First-principles data

Q: What does HSE06 give for interstitial hydrogen near the interfaces of Si3N4 with the two polar faces of GaN (5.4 Å into the GaN from interface 2, the N face, (000-1), of GaN against Si3N4, bonded to 1 Ga + 1 N at charge +1, bonded to 3 Ga at charge -1) (remark: one site in one model; one charge is only metastable; the H stays a proton, with its electrons on the stack's own atoms; this method missed its lab check)?
A: The ε(+1/0) − E_VBM, GaN is 3.58 eV, the depth of the (+1/0) level below the GaN conduction band minimum is -0.37 eV, the ε(+1/0) − E_VBM, a-Si3N4 is 3.33 eV and the EC − Et (+1/0, a-Si3N4) is 1.11 eV.

Task: estimate the r2SCAN result for an O atom (bonded to 3 In; 3.78 Å from the defect) at interstitial H (charge -1; as a hydroxyl; nearest metals Ga at 2.4 Å, In at 2.4 Å, Ga at 2.4 Å, In at 2.7 Å and Ga at 2.7 Å) in non-crystalline In-Ga oxide of metal composition In:Ga = 2:1 (remark: such values missed their lab check; a learned potential made the glass; the structure isn't a minimum in HSE06; metals trap two of the electrons, and in HSE06 such forms are almost never as stable as charge +1).
Answer: ¹⁷O quadrupole coupling constant (C_Q) 4.98 MHz and asymmetry ηQ of the quadrupole coupling tensor 0.49

Q: What does HSE06-D3(BJ)//r²SCAN+rVV10 give for the etch step (*O)3Si(OH) + HCl(g) → (*O)2SiCl(OH) + *OH (HCl breaking the Si-O back bond) on silylated a-SiO2 (OSiMe3: 2.1 nm⁻², OH: 2.1 nm⁻²) (at the Si that starts bonded to O at 1.61, O at 1.61, O at 1.62 and O at 1.65 Å, whose 1.65 Å bond breaks, 1.45 nm² cell) (remark: not checked against measurements; one patch of a glass that a learned potential made; one site of one small amorphous model; the reference surface relaxed to a lower form)?
A: The pre-reaction adsorption energy (negative = favorable) is -0.32 eV, the reaction energy from separated reactants to product is 1.51 eV and the ΔE_rxn (separated reactants → product, best site found) is -0.15 eV.

Task: estimate the r²SCAN+rVV10//rev-vdW-DF2 result for the reaction Ti(CH3)Cl3* + AlCl3* → Ti(CH3)Cl2* + AlCl4* on Al-terminated γ-TiAl(110) (remark: this method puts whole depositions too far uphill; the energy of spin polarization is rev-vdW-DF2's; the slab's lower magnetic state isn't used).
Answer: reaction energy at infinite separation of the adsorbed species 0.82 eV

Task: estimate the HSE06-D3//r²SCAN+rVV10 result for 2,2,6,6-tetramethyl-3,5-heptanedione (enol) adsorbed on hydroxylated monoclinic HfO2(-111), with 2.3 terminal OH and 2.3 bridging OH per nm² (coverage 0.57 per nm², intact) (remark: not checked against measurements; at best metastable, as a reacted form is lower in r2SCAN+rVV10).
Answer: binding energy to the surface (negative if bound) -1.78 eV

Task: estimate the r²SCAN+rVV10 result for zinc blende AlN with Zn on 6.25% of the cation sites and compensating vacancies on 2.08% of the N sites (stress-free, one quasi-random Al45Zn3N47 cell).
Answer: effective coordination number of aluminum 3.9, mean bond length of aluminum atoms 1.887 Å, effective coordination number of zinc 3.3, mean bond length of zinc atoms 1.966 Å, effective coordination number of nitrogen 4.0 and mean bond length of nitrogen atoms 1.891 Å

Q: What does scalar-relativistic LDA give for an isolated pair of neutral K and Au atoms (lowest electronic state found, classical scattering by the repulsive part of the potential, by centre-of-mass energy) (remark: not checked against measurements)?
A: The diffusion cross section at 100 eV is 4.35 Å², the diffusion cross section at 300 eV is 2.73 Å², the diffusion cross section at 1000 eV is 1.51 Å² and the diffusion cross section at 3000 eV is 0.791 Å².

Q: What does PBE0-D3(BJ) on r²SCAN+rVV10 geometries give for the reaction Si-N + H2O → Si-OH + H-N of one molecule with one Si-N bond in a-SiBCN containing 8 at.% H (Si28B24N54C8H10 cell) (lowest found in a search over such bonds) (remark: barely checked against measurements; the glass is a bond-switching model; this glass's gap and easiest reactions may be those of defects; probably about 0.2 eV too low, to judge by coupled cluster on molecules; the molecule may have easier ways to react)?
A: The barrier height ΔE‡ relative to the infinitely separated molecule and glass is -0.59 eV.

Q: What does binary-encounter-Bethe (BEB) theory on Hartree-Fock orbitals with an ωB97M-V threshold give for gaseous MoI4 (name: molybdenum tetraiodide) (remark: not checked against measurements; its ionization threshold is unsure; Hartree-Fock's electronic state may differ from DFT's)?
A: The peak value of the total electron ionisation cross-section Q_ion is 24.3 Å² and the electron energy at the ionization cross section maximum is 56 eV.

Q: What does r2SCAN give for interstitial H in amorphous In-Ga-Zn oxide (In:Ga:Zn = 1:1:2) (charge -1, as a hydroxyl whose O is bonded to In at 2.08 Å, In at 2.28 Å, Zn at 2.29 Å, with the next O 1.91 Å from H) (remark: a learned potential made the glass; this method's wavenumbers just missed their lab check)?
A: The O-H stretching mode frequency (harmonic) is 3342 1/cm, the O–H bond length is 0.986 Å and the QB(H) is 0.60 e.

Q: What does r2SCAN give for an O atom (bonded to 3 In; 2.78 Å from the defect) at an O vacancy holding two H (charge 0; as two H on metals; the missing O was bonded to 3 In; nearest metals In at 1.9 Å, In at 2.1 Å, In at 2.1 Å, In at 3.7 Å and In at 3.7 Å) in non-crystalline In-Ga oxide of metal composition In:Ga = 3:1 (remark: such values missed their lab check; a learned potential made the glass)?
A: The ¹⁷O quadrupole coupling constant (C_Q) is 6.13 MHz and the asymmetry ηQ of the quadrupole coupling tensor is 0.17.

Task: estimate the ωB97M-V//ωB97X-D3(BJ) result for Cl⁺ fragment ion production via e⁻ + GaCl2(PH3) → GaCl(PH3) + Cl⁺ + 2e⁻ in the gas phase (remark: not checked against measurements).
Answer: thermochemical onset at 0 K 15.24 eV